ZB AlN containing 33.3% magnesium and 16.7% vanadium (cation basis), no applied stress, one SQS realization with cell contents Al$_{24}$Mg$_{16}$V$_{8}$N$_{48}$; HSE06 on r2SCAN+rVV10 geometries (remark: not checked against measurements); highest filled level relative to the wurtzite phase's (aligned at the anions): 0.35 eV; lowest empty level relative to the wurtzite phase's (aligned at the anions): -0.33 eV
layered hexagonal (held flat) GaN with Sc on 33.3% of the cation sites, with the dopants confined to every second basal plane, stress-free, Ga32Sc16N48 cell; HSE06 on r2SCAN+rVV10 geometries (remark: not checked against measurements); highest filled level relative to the wurtzite phase's (aligned at the anions): 0.96 eV; lowest empty level relative to the wurtzite phase's (aligned at the anions): -0.54 eV
B1-phase GaN with Y occupying 4.17% of cation sites, no applied stress, one SQS realization with cell contents Ga$_{46}$Y$_{2}$N$_{48}$; HSE06 on r2SCAN+rVV10 geometries (remark: not checked against measurements); highest filled level relative to the wurtzite phase's (aligned at the anions): 0.27 eV; lowest empty level relative to the wurtzite phase's (aligned at the anions): -1.21 eV
B1-phase AlN with Zn occupying 25% and Hf occupying 25% of cation sites, no applied stress, one SQS realization with cell contents Al$_{24}$Zn$_{12}$Hf$_{12}$N$_{48}$; HSE06 on r2SCAN+rVV10 geometries (remark: not checked against measurements); highest filled level relative to the wurtzite phase's (aligned at the anions): -0.08 eV; lowest empty level relative to the wurtzite phase's (aligned at the anions): -0.28 eV
B1-phase GaN with Y occupying 8.33% of cation sites, no applied stress, one SQS realization with cell contents Ga$_{44}$Y$_{4}$N$_{48}$; HSE06 on r2SCAN+rVV10 geometries (remark: not checked against measurements); highest filled level relative to the wurtzite phase's (aligned at the anions): 0.36 eV; lowest empty level relative to the wurtzite phase's (aligned at the anions): -0.99 eV
zincblende AlN with 16.7% Nd cation substitution, no applied stress, one SQS realization with cell contents Al$_{40}$Nd$_{8}$N$_{48}$; HSE06 on r2SCAN+rVV10 geometries (remark: not checked against measurements; 4f levels left out); highest filled level relative to the wurtzite phase's (aligned at the anions): -0.07 eV; lowest empty level relative to the wurtzite phase's (aligned at the anions): -0.34 eV
rock salt Al0.67Sc0.33N with Lu on 16.7% of the cation sites, stress-free, one quasi-random Al24Sc16Lu8N48 cell; HSE06 on r2SCAN+rVV10 geometries (remark: not checked against measurements); highest filled level relative to the wurtzite phase's (aligned at the anions): 1.07 eV; lowest empty level relative to the wurtzite phase's (aligned at the anions): -1.26 eV
zincblende AlN with 27.1% Sc cation substitution, no applied stress, one SQS realization with cell contents Al$_{35}$Sc$_{13}$N$_{48}$; HSE06 on r2SCAN+rVV10 geometries (remark: not checked against measurements); highest filled level relative to the wurtzite phase's (aligned at the anions): -0.17 eV; lowest empty level relative to the wurtzite phase's (aligned at the anions): -0.81 eV
zincblende Al$_{0.75}$Sc$_{0.25}$N with 12.5% La cation substitution, no applied stress, one SQS realization with cell contents Al$_{30}$Sc$_{12}$La$_{6}$N$_{48}$; HSE06 on r2SCAN+rVV10 geometries (remark: not checked against measurements); highest filled level relative to the wurtzite phase's (aligned at the anions): -0.16 eV; lowest empty level relative to the wurtzite phase's (aligned at the anions): -0.34 eV
zb-Al$_{0.67}$Sc$_{0.33}$N with 6.25% of the cations replaced by Mg and 2.08% of the N sites left vacant for charge compensation, no applied stress, one SQS realization with cell contents Al$_{29}$Sc$_{16}$Mg$_{3}$N$_{47}$; HSE06 on r2SCAN+rVV10 geometries (remark: not checked against measurements); highest filled level relative to the wurtzite phase's (aligned at the anions): 0.03 eV; lowest empty level relative to the wurtzite phase's (aligned at the anions): 0.03 eV
B1-phase AlN with Ca occupying 25% and Ta occupying 12.5% of cation sites, no applied stress, one SQS realization with cell contents Al$_{30}$Ca$_{12}$Ta$_{6}$N$_{48}$; HSE06 on r2SCAN+rVV10 geometries (remark: not checked against measurements); highest filled level relative to the wurtzite phase's (aligned at the anions): 0.12 eV; lowest empty level relative to the wurtzite phase's (aligned at the anions): -0.07 eV
zinc blende AlN with Yb on 33.3% of the cation sites, stress-free, one quasi-random Al32Yb16N48 cell; HSE06 on r2SCAN+rVV10 geometries (remark: not checked against measurements; 4f levels left out); highest filled level relative to the wurtzite phase's (aligned at the anions): -0.06 eV; lowest empty level relative to the wurtzite phase's (aligned at the anions): -0.38 eV